DFT results

With HSE06, we obtain for an As dangling-bond centre with one As, one Ga and one In neighbour near the interface of Al2O3 and As-terminated In0.5Ga0.5As(001) (1.3 Å into the In0.5Ga0.5As from interface 1, the upper As-terminated (001) face of In0.5Ga0.5As against Al2O3, total charge 0, reaction: As-H → bare As + H in a nearby bond) (remark: one path at one site in one model; the bonds that change differ from those named; a higher saddle may be missing; not checked against measurements) a forward energy barrier of 1.23 eV and a reverse barrier of 0.78 eV.
With transition-state theory on ωB97M-V//PBE0-D3(BJ), we obtain for the gas-phase reaction SiH2(NHtBu)2 → SiH(NHtBu) + tBuNH2 (remark: not checked against measurements) a log10 of the first-order rate coefficient at the high-pressure limit, in s⁻¹, at 200 °C of -19.2, a log10 of the first-order rate coefficient at the high-pressure limit, in s⁻¹, at 300 °C of -13.5 and a log10 of the first-order rate coefficient at the high-pressure limit, in s⁻¹, at 400 °C of -9.5.
With B2GP-PLYP-D3(BJ)//ωB97X-D3(BJ), we obtain for gaseous IrF3Cl (name: chlorotrifluoroiridium) (remark: not checked against measurements) an ionization energy without geometry relaxation of 11.98 eV, a vertical electron affinity EA_v of 4.11 eV, an adiabatic electron affinity of 4.35 eV and a vertical detachment energy (VDE) of the anion of 4.59 eV.
Calculations on a self-supporting film (orientation (110), thickness 0.42 nm) of titanium monoaluminide (space group P4/mmm) (hkl in the 4-atom cell basis, number of atomic layers = 3, both surfaces terminated by Al) with RPBE on rescaled r²SCAN geometries (remark: not checked against measurements) yield an energy ΔE above the bulk crystal at T = 0 K with Al metal as the reservoir for atoms in excess of stoichiometry of 0.558 eV/atom and a surface energy per nominal area at 0 K (excess atoms referenced to Al metal) of 1.15 J/m^2.
Calculations on SiBr3 adsorbed on Si-terminated NbSi2(10-12) with RPBE//rev-vdW-DF2 (remark: the same calculation in rev-vdW-DF2 missed its lab check; some starts fell apart, so it may be short-lived) yield a ΔEf (vs. HBr(g), SiH4(g), H2(g)) of -2.20 eV.
With HSE06 (relaxed in HSE06), we obtain for N on O's site in amorphous In-Ga-Zn oxide (In:Ga:Zn = 3:2:1) (at an O site originally bonded to Ga at 1.89 Å, Zn at 1.94 Å, In at 2.18 Å, In at 2.49 Å) (remark: a learned potential made the glass; not checked against measurements, and a related check on crystals missed; one site in one model) an effective correlation energy U_eff of 0.00 eV.
Calculations on the gas-phase reaction AlF3 + H2S → AlF2(SH) + HF with transition-state theory on CCSD(T)//PBE0-D3(BJ) (remark: not checked against measurements; the saddle lies below the separated products; the barrier from the reactants' complex may be much higher) yield a log10(k_obs/s⁻¹) under pseudo-first-order conditions, 100 Pa co-reactant, 200 °C of -0.2, a log10(k_obs/s⁻¹) under pseudo-first-order conditions, 100 Pa co-reactant, 300 °C of 1.1 and a log10(k_obs/s⁻¹) under pseudo-first-order conditions, 100 Pa co-reactant, 400 °C of 2.0.
Calculations on H3PO4-assisted hydrolysis of the Si–O bond in Si(OH)3-OGa(OH)2(H2O) (gallium silicate cluster model) in aqueous solution (associative attack at 1 molar etchant, with 3 more water molecules included explicitly) with r²SCAN-D4/SMD//B3LYP-D4 (remark: this method missed its lab check; includes the metal's uptake of water; the metal may hold too few waters; forms with a further bridge, which can be much lower, were left out) yield a free energy of the pre-reaction complex with respect to the isolated reactants at 25 °C of -34.5 kJ mol⁻¹, a ΔG(INT1, adduct) at 25 °C relative to separated reactants of 31.2 kJ mol⁻¹, a free energy of the second transition state (2 hydrogen transfers) with respect to the isolated reactants at 25 °C of 32.1 kJ mol⁻¹, a ΔG of the second intermediate vs. separated reactants (adduct, 25 °C) of 33.1 kJ mol⁻¹, a G_rel of the 3rd TS (2 H transfers, T = 25 °C, separated reactants as reference) of 31.5 kJ mol⁻¹ and a relative free energy ΔG of the adduct INT3 at 25 °C with the separated reactants as reference of 34.2 kJ mol⁻¹.
With ωB97M-V//ωB97X-D3(BJ), we obtain for the gas-phase dissociation Rh(C5Me5)(cod)⁺ → Rh(C5Me5) + cod⁺ (cod: 1,5-cyclooctadiene) (remark: not checked against measurements; the double hybrid and the other functionals disagree) a ΔE_diss(0 K) of 6.19 eV.
With rev-vdW-DF2//r²SCAN+rVV10, we obtain for the removal of one surface atom as Cu(g) on Cu(100) surface carrying 7.9 adsorbed hydrogen atoms per nm², with no termination before adsorption (cell area 1.01 nm²) (remark: not checked against measurements; a rebuilt layer, which a real surface needn't reach; an upper bound) an E_removal (easiest site found, any ligands from the surface) of 3.85 eV.
With ωB97M-V/SMD//B3LYP-D4 with 12 explicit outer waters, we obtain for the dissociation of [MoO3(C2H4NO2)(H2O)]⁻ into [MoO3(C2H4NO2)(OH)]²⁻ and H⁺ in water (ligand, in any protonation state: glycinate) (remark: this method missed its lab check; the method's mean absolute error on like measurements is 1.6 log units) a pKa value at 25 °C of 12.9 and a standard molar Gibbs energy of reaction at 25 °C of 73.6 kJ mol⁻¹.
Calculations on CH3OH* → CH3* + OH* on W(110) with r²SCAN+rVV10//rev-vdW-DF2 (remark: the same calculation in rev-vdW-DF2 missed its lab check; a structure isn't fully relaxed) yield an Ea from the adsorbed reactant of 0.99 eV and an Ea,app (from the gas-phase reactant) of -0.06 eV.
Calculations on substitutional Ga at a top-layer Ni site of the Ni-terminated δ-Ni2Si(100) surface (axes chosen so that b < a < c) with r²SCAN+rVV10 on rescaled rev-vdW-DF2 geometries (remark: the same calculation in rev-vdW-DF2 missed its lab check on pure metals; the clean slab may be magnetic) yield an E_sub (Ga from GaH3(g) − 3/2 H2(g), Ni to FM bulk Ni) of -1.82 eV.
Calculations on the reaction B-N + H2O → B-OH + H-N of one molecule with one B-N bond in amorphous SiBCN (hydrogen content 8 at.%, cell composition Si28B24N54C8H10) (one site selected for a low TS, d(B–N) = 1.46 Å, neighbors: 2 N + 1 C (attacked B), 1 B + 2 Si (leaving N), angles to the bond at N = 109°, 114°) with PBE0-D3(BJ) on r²SCAN+rVV10 geometries (remark: not checked against measurements; the glass is a bond-switching model; this glass's gap and easiest reactions may be those of defects) yield a pre-reaction complex (PRC) formation energy from the free gas molecule and the empty glass host of -0.70 eV.
With PBEsol (partly with r²SCAN force constants) + T-matrix and Boltzmann transport, we obtain for a K-for-Al substitution in sapphire (aluminum(III) oxide) (charge state -2, off-center K, free-carrier scattering neglected, defect concentration 1×10²⁰ cm⁻³) (remark: the same calculation in r2SCAN missed its lab check on dopants that give free carriers; the defect's scattering is probably a little low) a mean inverse phonon lifetime at 2 THz from defect-induced force-constant changes alone of 1.1 ns⁻¹, a mean inverse phonon lifetime at 3 THz from defect-induced force-constant changes alone of 5.9 ns⁻¹, a mean inverse phonon lifetime at 4 THz from defect-induced force-constant changes alone of 26 ns⁻¹, a mean inverse phonon lifetime at 6 THz from defect-induced force-constant changes alone of 170 ns⁻¹, a mean inverse phonon lifetime at 8 THz from defect-induced force-constant changes alone of 170 ns⁻¹ and a mean inverse phonon lifetime at 12 THz from defect-induced force-constant changes alone of 230 ns⁻¹.
With HSE06 on r²SCAN geometries, we obtain for an O atom (bonded to 1 Ga and 3 Zn; 3.33 Å from the defect) at an O vacancy holding two H (charge +2; as one H on metal and a hydroxyl; the missing O was bonded to 2 Ga and 1 Zn; nearest metals Ga at 1.8 Å, Ga at 1.9 Å, Zn at 2.1 Å, Ga at 2.5 Å and Ga at 3.7 Å) in amorphous In-Ga-Zn-O (In:Ga:Zn = 2:1:1) (remark: such values missed their lab check; a learned potential made the glass) an electric quadrupole coupling constant C_Q of the O-17 nucleus of 2.68 MHz.